At the optB88-vdW level, the Al(B) defect in dinickel boride (space group I4/mcm) (25% Al doping) (remark: doubtful: the k-mesh, or the interpolation on it, may be too coarse) shows an electronic DOS in a window of about ±0.4 eV centered on the Fermi energy of 0.663 states/eV per atom.

At the hybrid DFT (HSE06) level, the neutral V(Al) defect (site 4 of 5) in intermetallic Pt3NiCuAl7 (space group Amm2) (24-site supercell) shows an electronic DOS in a window of about ±0.4 eV centered on the Fermi energy of 0.331 states/eV per atom.

According to DFT-PBEsol, the Sb(Si) defect in cobalt aluminum silicide (Co2AlSi2) (space group P-3m1) (substituted fraction x = 1/18) has an electronic DOS in a window of about ±0.4 eV centered on the Fermi energy of 0.315 states/eV per atom.

At the hybrid DFT (HSE06) level, Zr substituting for Ta in TaNb2MoC2 (space group P3m1) (1 in 4) shows an electronic DOS in a window of about ±0.4 eV centered on the Fermi energy of 0.273 states/eV per atom.

According to hybrid DFT (HSE06), GeSiCSn (space group Pm) has an electronic DOS in a window of about ±0.4 eV centered on the Fermi energy of 0.104 states/eV per atom.

According to HSE06+D3(BJ), the neutral V(S) defect (site 1 of 5) in hafnium zirconium tantalum sulfide (Hf2Zr2TaS10) (space group P-3m1) (45-site supercell) has an electronic DOS in a window of about ±0.4 eV centered on the Fermi energy of 0.276 states/eV per atom.

At the DFT-PBEsol level, the neutral V(Se) defect in potassium scandium bismuth selenide (K2Sc2Bi2Se) (space group I4/mmm) (35-site supercell) shows an electronic DOS in a window of about ±0.4 eV centered on the Fermi energy of 0.353 states/eV per atom.

According to optB86b-vdW, the Ge(C) defect in discandium carbide (space group P-3m1) (25% Ge doping) has an electronic DOS in a window of about ±0.4 eV centered on the Fermi energy of 0.951 states/eV per atom.